{"compound": "Al3 Ge2 O14 Sb1 Sr3", "space_group": "P321", "method": "r2SCAN", "electric field gradient V_zz at Sb [×10²¹ V/m²]": -4.54, "EFG asymmetry (Sb)": 0.00, "abs(C_Q) for Sb [MHz]": 59.6, "highest NQR transition frequency for Sb [MHz]": 17.9}
{"compound": "ScNi5Al7", "space_group": "Imm2", "method": "r2SCAN", "electric field gradient V_zz at Sc [×10²¹ V/m²]": -0.59, "EFG asymmetry (Sc)": 0.91, "abs(C_Q) for Sc [MHz]": 3.14, "highest NQR transition frequency for Sc [MHz]": 0.613}
{"compound": "As1 Bi2 La4 Sb1", "space_group": "P2/m", "method": "r2SCAN+rVV10", "electric field gradient V_zz at Sb [×10²¹ V/m²]": -0.75, "EFG asymmetry (Sb)": 0.46, "abs(C_Q) for Sb [MHz]": 9.82, "highest NQR transition frequency for Sb [MHz]": 2.84, "electric field gradient V_zz at As [×10²¹ V/m²]": -0.62, "EFG asymmetry (As)": 0.52}
{"compound": "Na3La3PaS8", "space_group": "R-3m", "method": "r2SCAN+rVV10", "electric field gradient V_zz at Na [×10²¹ V/m²]": -0.131, "EFG asymmetry (Na)": 0.00, "abs(C_Q) for Na [MHz]": 0.329, "highest NQR transition frequency for Na [MHz]": 0.165, "electric field gradient V_zz at La [×10²¹ V/m²]": 7.40, "EFG asymmetry (La)": 0.22}
{"compound": "Co2 In1 N1 Ni1", "space_group": "P4/mmm", "method": "r2SCAN", "electric field gradient V_zz at Co [×10²¹ V/m²]": 1.70, "EFG asymmetry (Co)": 0.79, "abs(C_Q) for Co [MHz]": 17.2, "highest NQR transition frequency for Co [MHz]": 3.45, "electric field gradient V_zz at Ni [×10²¹ V/m²]": 3.75, "EFG asymmetry (Ni)": 0.00}
{"compound": "Ag1 Al3 Ca3 Ge2", "space_group": "P-62m", "method": "r2SCAN", "electric field gradient V_zz at Ca [×10²¹ V/m²]": -0.58, "EFG asymmetry (Ca)": 0.98, "abs(C_Q) for Ca [MHz]": 0.567, "highest NQR transition frequency for Ca [MHz]": 0.109, "electric field gradient V_zz at Ag [×10²¹ V/m²]": -0.92, "EFG asymmetry (Ag)": 0.00}
{"compound": "Cl6 K1 Tl2 Y1", "space_group": "P2_1/c", "method": "r2SCAN+rVV10", "electric field gradient V_zz at K [×10²¹ V/m²]": 1.06, "EFG asymmetry (K)": 0.28, "abs(C_Q) for K [MHz]": 1.55, "highest NQR transition frequency for K [MHz]": 0.783, "electric field gradient V_zz at Tl [×10²¹ V/m²]": 4.04, "EFG asymmetry (Tl)": 0.66}
{"compound": "O7 Sb1 Sc3", "space_group": "Cmcm", "method": "r2SCAN", "electric field gradient V_zz at Sb [×10²¹ V/m²]": 13.3, "EFG asymmetry (Sb)": 0.30, "abs(C_Q) for Sb [MHz]": 174, "highest NQR transition frequency for Sb [MHz]": 51.3}
{"compound": "La2Fe3Co", "space_group": "R-3m", "method": "r2SCAN", "electric field gradient V_zz at La [×10²¹ V/m²]": -2.30, "EFG asymmetry (La)": 0.00, "abs(C_Q) for La [MHz]": 11.5, "highest NQR transition frequency for La [MHz]": 2.46, "electric field gradient V_zz at Co [×10²¹ V/m²]": -1.00, "EFG asymmetry (Co)": 0.00}
{"compound": "Co4 Cr1 Mn1", "space_group": "C2/m", "method": "r2SCAN", "electric field gradient V_zz at Cr [×10²¹ V/m²]": 1.36, "EFG asymmetry (Cr)": 0.13, "abs(C_Q) for Cr [MHz]": 4.93, "highest NQR transition frequency for Cr [MHz]": 2.47, "electric field gradient V_zz at Mn [×10²¹ V/m²]": 3.72, "EFG asymmetry (Mn)": 0.21}
{"compound": "Al4 Ru1 Sc1", "space_group": "Pmma", "method": "r2SCAN", "electric field gradient V_zz at Sc [×10²¹ V/m²]": -3.26, "EFG asymmetry (Sc)": 0.92, "abs(C_Q) for Sc [MHz]": 17.3, "highest NQR transition frequency for Sc [MHz]": 3.38, "electric field gradient V_zz at Ru [×10²¹ V/m²]": -2.18, "EFG asymmetry (Ru)": 0.63}
{"compound": "Al1 Ca8 Ga2", "space_group": "Immm", "method": "r2SCAN", "electric field gradient V_zz at Ga [×10²¹ V/m²]": 3.41, "EFG asymmetry (Ga)": 0.98, "abs(C_Q) for Ga [MHz]": 14.1, "highest NQR transition frequency for Ga [MHz]": 8.09, "electric field gradient V_zz at Al [×10²¹ V/m²]": -0.50, "EFG asymmetry (Al)": 0.58}
{"compound": "Ag1 Ba1 S2 Se1 Y1", "space_group": "Cmcm", "method": "r2SCAN+rVV10", "electric field gradient V_zz at Y [×10²¹ V/m²]": 3.14, "EFG asymmetry (Y)": 0.40, "electric field gradient V_zz at Se [×10²¹ V/m²]": -8.03, "EFG asymmetry (Se)": 0.11, "electric field gradient V_zz at S [×10²¹ V/m²]": 4.99, "EFG asymmetry (S)": 0.29}
{"compound": "Ca7 Cd3 N2", "space_group": "Cmmm", "method": "r2SCAN", "electric field gradient V_zz at N [×10²¹ V/m²]": 0.10, "EFG asymmetry (N)": 0.88, "abs(C_Q) for N [MHz]": 0.051, "highest NQR transition frequency for N [MHz]": 0.050}
{"compound": "Co4 Ni7 Rh1", "space_group": "P-1", "method": "r2SCAN", "electric field gradient V_zz at Rh [×10²¹ V/m²]": -1.12, "EFG asymmetry (Rh)": 0.41}
{"compound": "H6 Si1 Sr1", "space_group": "R-3m", "method": "r2SCAN", "electric field gradient V_zz at Sr [×10²¹ V/m²]": -0.52, "EFG asymmetry (Sr)": 0.00, "abs(C_Q) for Sr [MHz]": 3.83, "highest NQR transition frequency for Sr [MHz]": 0.639, "electric field gradient V_zz at Si [×10²¹ V/m²]": -0.89, "EFG asymmetry (Si)": 0.00}
{"compound": "Rh4 Y1 Zr3", "space_group": "R-3m", "method": "r2SCAN", "electric field gradient V_zz at Y [×10²¹ V/m²]": -2.03, "EFG asymmetry (Y)": 0.00}
{"compound": "In1 Mg1 N2 Zr4", "space_group": "P-6m2", "method": "r2SCAN", "electric field gradient V_zz at Mg [×10²¹ V/m²]": -2.21, "EFG asymmetry (Mg)": 0.00, "abs(C_Q) for Mg [MHz]": 10.6, "highest NQR transition frequency for Mg [MHz]": 3.18, "electric field gradient V_zz at In [×10²¹ V/m²]": -25.0, "EFG asymmetry (In)": 0.00}
{"compound": "FrCuCm2S4", "space_group": "Cmcm", "method": "r2SCAN+rVV10", "electric field gradient V_zz at Fr [×10²¹ V/m²]": -13.9, "EFG asymmetry (Fr)": 0.94, "electric field gradient V_zz at Cu [×10²¹ V/m²]": -2.92, "EFG asymmetry (Cu)": 0.22, "abs(C_Q) for Cu [MHz]": 15.5, "highest NQR transition frequency for Cu [MHz]": 7.83}
{"compound": "N4 Sc1 Zr5", "space_group": "C2/m", "method": "r2SCAN", "electric field gradient V_zz at Sc [×10²¹ V/m²]": -2.57, "EFG asymmetry (Sc)": 0.08, "abs(C_Q) for Sc [MHz]": 13.7, "highest NQR transition frequency for Sc [MHz]": 2.92}
{"compound": "Ag1 K2 O12 P4", "space_group": "Cc", "method": "r2SCAN", "electric field gradient V_zz at Ag [×10²¹ V/m²]": -12.6, "EFG asymmetry (Ag)": 0.12}
{"compound": "InMo6Se4S4", "space_group": "P1", "method": "r2SCAN", "electric field gradient V_zz at In [×10²¹ V/m²]": -10.2, "EFG asymmetry (In)": 0.15, "abs(C_Q) for In [MHz]": 190, "highest NQR transition frequency for In [MHz]": 31.6}
{"compound": "As2 Pd7 Sn1 Te2", "space_group": "I4/mmm", "method": "r2SCAN", "electric field gradient V_zz at Te [×10²¹ V/m²]": -13.7, "EFG asymmetry (Te)": 0.00}
{"compound": "Ba8SrAu6", "space_group": "R-3", "method": "r2SCAN+rVV10", "electric field gradient V_zz at Sr [×10²¹ V/m²]": -1.29, "EFG asymmetry (Sr)": 0.00, "abs(C_Q) for Sr [MHz]": 9.53, "highest NQR transition frequency for Sr [MHz]": 1.59}
{"compound": "CaYPtSi3", "space_group": "Imm2", "method": "r2SCAN", "electric field gradient V_zz at Ca [×10²¹ V/m²]": 1.43, "EFG asymmetry (Ca)": 0.50, "abs(C_Q) for Ca [MHz]": 1.41, "highest NQR transition frequency for Ca [MHz]": 0.294, "electric field gradient V_zz at Y [×10²¹ V/m²]": 1.59, "EFG asymmetry (Y)": 0.78}
{"compound": "CoO2", "space_group": "C2/m", "method": "r2SCAN+U+rVV10", "electric field gradient V_zz at Co [×10²¹ V/m²]": 12.4, "EFG asymmetry (Co)": 0.79, "abs(C_Q) for Co [MHz]": 126, "highest NQR transition frequency for Co [MHz]": 25.3, "electric field gradient V_zz at O [×10²¹ V/m²]": -2.58, "EFG asymmetry (O)": 0.00}
{"compound": "P1 Sn3 Zr5", "space_group": "P6_3/mcm", "method": "r2SCAN", "electric field gradient V_zz at Sn [×10²¹ V/m²]": -12.6, "EFG asymmetry (Sn)": 0.94, "electric field gradient V_zz at P [×10²¹ V/m²]": 1.80, "EFG asymmetry (P)": 0.00}
{"compound": "Ca10 O24 P6 Se1", "space_group": "P-3", "method": "r2SCAN", "electric field gradient V_zz at P [×10²¹ V/m²]": -0.76, "EFG asymmetry (P)": 0.60, "electric field gradient V_zz at Se [×10²¹ V/m²]": 10.7, "EFG asymmetry (Se)": 0.00}
{"compound": "P1 Pt1 Zr3", "space_group": "Cmcm", "method": "r2SCAN", "electric field gradient V_zz at P [×10²¹ V/m²]": -0.75, "EFG asymmetry (P)": 0.19}
{"compound": "Tl2Hg2ZrI6", "space_group": "C2/m", "method": "r2SCAN+rVV10", "electric field gradient V_zz at Tl [×10²¹ V/m²]": 8.90, "EFG asymmetry (Tl)": 0.61, "electric field gradient V_zz at Zr [×10²¹ V/m²]": 0.51, "EFG asymmetry (Zr)": 0.27, "abs(C_Q) for Zr [MHz]": 2.15, "highest NQR transition frequency for Zr [MHz]": 0.636}
{"compound": "Ba2 Mg1 O12 Te3", "space_group": "R-3m", "method": "r2SCAN", "electric field gradient V_zz at Ba [×10²¹ V/m²]": 1.21, "EFG asymmetry (Ba)": 0.00, "abs(C_Q) for Ba [MHz]": 6.89, "highest NQR transition frequency for Ba [MHz]": 3.45, "electric field gradient V_zz at Mg [×10²¹ V/m²]": 0.55, "EFG asymmetry (Mg)": 0.00}
{"compound": "Cl6 Cs1 Pb1 Sc1", "space_group": "P312", "method": "r2SCAN+rVV10", "electric field gradient V_zz at Sc [×10²¹ V/m²]": -0.29, "EFG asymmetry (Sc)": 0.00, "abs(C_Q) for Sc [MHz]": 1.55, "highest NQR transition frequency for Sc [MHz]": 0.331, "electric field gradient V_zz at Cl [×10²¹ V/m²]": -5.13, "EFG asymmetry (Cl)": 0.59}